Within rev-vdW-DF2, Sc in place of one Si atom in the top plane of the Ni/Si-terminated NiSi(111) surface (axes b < a < c) is found to have a Sc z-coordinate relative to the top atoms of the clean slab (positive towards vacuum) of 0.35 Å, a deviation of the scandium atom from the regular lattice position of 0.48 Å, a Sc–Ni nearest-neighbour distance of 2.54 Å, a Sc–Si nearest-neighbour distance of 2.82 Å, a net Bader charge of Sc of 1.40 e and a maximal displacement magnitude among host atoms of 0.22 Å.